First-principles data

Within r2SCAN+rVV10, Al12C5S8 (I-4) is found to have an enthalpy of formation of -0.8 eV per atom.